Computed values

With TASK, we obtain for As on Ga's site with added H near the interface of Al2O3 on As-terminated In0.5Ga0.5As(001) (at a depth of 2.3 Å in In$_{0.5}$Ga$_{0.5}$As, measured from interface 1 between its upper As-terminated (001) face and Al$_{2}$O$_{3}$) (remark: one site in one model; the same calculation in HSE06 missed its lab check) a Fermi level position above the In$_{0.5}$Ga$_{0.5}$As VBM where the stable charge state changes between +1 and -1 of 0.64 eV.